an O vacancy with added 2 H near the interface of amorphous SiO2 on amorphous InGaZnO4 (model 2) (5.7 Å into the amorphous SiO2 from interface 1) was studied in HISS (remark: one site in one model; the passivant doesn't stay bonded at the defect; includes a wider rearrangement of the stack; its depth differs with its charge; not checked against measurements), where its binding energy (positive if bound) relative to 2 free H atoms (Fermi level at the VBM of amorphous InGaZnO4) equals 9.54 eV and its binding energy (positive if bound) relative to 2 free H atoms (Fermi level at mid-gap of amorphous InGaZnO4) equals 5.98 eV. In vacancy with 2 added H atoms near the amorphous HfO2/amorphous In3GaZn2O8 interface (3.2 Å into the amorphous In3GaZn2O8 from interface 1) was studied in HSE06 (remark: one site in one model; includes a wider rearrangement of the stack; a broken-symmetry spin state; not checked against measurements), where its binding energy (positive if bound) relative to 2 free H atoms (charge +2 before and after) equals 8.74 eV and its binding energy (positive if bound) relative to 2 free H atoms (Fermi level at the VBM of amorphous In3GaZn2O8) equals 9.08 eV. Within HISS, O vacancy with 2 added H atoms near the amorphous Al2O3/amorphous InGa3Zn2O8 interface (1.1 Å into the amorphous InGa3Zn2O8 from interface 1) (remark: one site in one model; a lower structure may be missing; includes a wider rearrangement of the stack; not checked against measurements) is found to have a binding energy (positive if bound) relative to 2 free H atoms (charge +2 before and after) of 5.27 eV and a binding energy (positive if bound) relative to 2 free H atoms (Fermi level at the CBM of amorphous InGa3Zn2O8) of 5.27 eV. Within r2SCAN, an O vacancy with 2 added H atoms near the amorphous Al2O3/bixbyite In2O3(001) interface (2.4 Å into the bixbyite In2O3 from interface 1) (remark: one site in one model; the passivant doesn't stay bonded at the defect; a nearby site is lower; a lower state of another sort isn't counted; its depth differs with its charge; not checked against measurements) is found to have a binding energy (positive if bound) relative to 2 free H atoms (Fermi level at the VBM of bixbyite In2O3) of 7.84 eV and a binding energy (positive if bound) relative to 2 free H atoms (Fermi level at mid-gap of bixbyite In2O3) of 6.18 eV. Within HSE06, O vacancy with 2 added H atoms near the amorphous HfO2/amorphous In2O3 interface (6.5 Å into the amorphous In2O3 from interface 1) (remark: one site in one model; a lower structure may be missing; includes a wider rearrangement of the stack; not checked against measurements) is found to have a binding energy (positive if bound) relative to 2 free H atoms (charge +2 before and after) of 5.58 eV. O vacancy with 2 added H atoms near the amorphous HfO2/amorphous InGaZn4O7 interface (0.6 Å into the amorphous InGaZn4O7 from interface 1) was studied in r2SCAN (remark: one site in one model; a nearby site is lower; a lower state of another sort isn't counted; includes a wider rearrangement of the stack; a lower structure may be missing; the passivant doesn't stay bonded at the defect; not checked against measurements), where its binding energy (positive if bound) relative to 2 free H atoms (Fermi level at the VBM of amorphous InGaZn4O7) equals 7.88 eV and its binding energy (positive if bound) relative to 2 free H atoms (Fermi level at mid-gap of amorphous InGaZn4O7) equals 6.55 eV. Within HISS, O vacancy with 2 added H atoms near the amorphous Al2O3/amorphous InGaZn4O7 interface (0.2 Å into the amorphous Al2O3 from interface 1) (remark: one site in one model; its depth differs with its charge; not checked against measurements) is found to have a binding energy (positive if bound) relative to 2 free H atoms (Fermi level at the CBM of amorphous InGaZn4O7) of 5.49 eV. V_GaH_2 near the interface of amorphous HfO2 on amorphous InGa3Zn2O8 (3.0 Å into the amorphous InGa3Zn2O8 from interface 1) was studied in HISS (remark: one site in one model; includes a wider rearrangement of the stack; the passivant doesn't stay bonded at the defect; an unsure charge correction; not checked against measurements), where its binding energy (positive if bound) relative to 2 free H atoms (Fermi level at mid-gap of amorphous InGa3Zn2O8) equals 9.25 eV.